Computed values

Compound  Symmetry  Case  Method  Remark  Result
Ge4Bi3InTe10  Pm  neutral Ge-on-Te antisite (site 10 of 10), 36-atom cell  r²SCAN  doubtful: the average over energy may be far from the value at the Fermi level itself, and can even change the other way  density of states N(E) averaged over approximately E_F ± 0.4 eV 0.254 states/eV per atom
La3AuGa3Ge2  P31m, #157  substitutional Cd impurity at the Au site (Cd_Au), 1 in 6  r²SCAN  -  density of states N(E) averaged over approximately E_F ± 0.4 eV 0.449 states/eV per atom
In2BPAs2  Imm2  neutral P interstitial, 30-atom cell  LDA  -  density of states N(E) averaged over approximately E_F ± 0.4 eV 0.127 states/eV per atom
NbTaSi3C5  P3m1  -  GGA-PBEsol  -  density of states N(E) averaged over approximately E_F ± 0.4 eV 0.271 states/eV per atom
Y3PtIn5  P31m, #157  substitutional Zn impurity at the In site (Zn_In) (9-fold site), 1 in 15  r²SCAN  -  density of states N(E) averaged over approximately E_F ± 0.4 eV 0.301 states/eV per atom
Ru5Ni3  P-6m2  -  HSE  -  density of states N(E) averaged over approximately E_F ± 0.4 eV 0.722 states/eV per atom
LaYNi4Ga2  P-6m2  -  r²SCAN  -  density of states N(E) averaged over approximately E_F ± 0.4 eV 0.614 states/eV per atom
Nb3SiC  Cmcm  N substituting for C, 1 in 6  MS2  -  density of states N(E) averaged over approximately E_F ± 0.4 eV 0.436 states/eV per atom
Ga5Al3N6As2  P3m1  -  SCAN+rVV10  -  density of states N(E) averaged over approximately E_F ± 0.4 eV 0.095 states/eV per atom
La2Pt5Zn5  Pmmm, #47  neutral Pt-site vacancy (V_Pt) (next to 4 Pt and 4 Zn), 24-atom cell  r²SCAN+SOC  -  density of states N(E) averaged over approximately E_F ± 0.4 eV 0.435 states/eV per atom
mitrofanovite Pt3Te4  R-3m  Pd substituting for Pt (next to 6 Te), 16.7% Pd  BEEF-vdW  -  density of states N(E) averaged over approximately E_F ± 0.4 eV 0.352 states/eV per atom
CoPdNi2  P4/mmm, #123  substitutional Al impurity at the Co site (Al_Co), 1 in 8  r²SCAN+rVV10  -  density of states N(E) averaged over approximately E_F ± 0.4 eV 0.982 states/eV per atom; spin polarization near the Fermi level -64.93 %; M_tot per cell 25.75 Bohr magnetons; largest local magnetic moment (spin contribution) 2.075 Bohr magnetons
Zr3TiN4  Cmmm, #65  neutral Ti-site vacancy (V_Ti), 32-atom cell  r²SCAN+SOC  -  density of states N(E) averaged over approximately E_F ± 0.4 eV 0.309 states/eV per atom
Zr2BiAs  P63/mmc, #194  substitutional Mg impurity at the Bi site (Mg_Bi), 1 in 8  rev-vdW-DF2  -  density of states N(E) averaged over approximately E_F ± 0.4 eV 0.460 states/eV per atom
Sc4SiAsS2  P2/m  Sn substituting for As, 1 in 4  r²SCAN-L  doubtful: the average over energy may be far from the value at the Fermi level itself, and can even change the other way  density of states N(E) averaged over approximately E_F ± 0.4 eV 0.276 states/eV per atom
ZrPd5Ag2  I4/mmm, #139  -  HSE12s  -  density of states N(E) averaged over approximately E_F ± 0.4 eV 0.293 states/eV per atom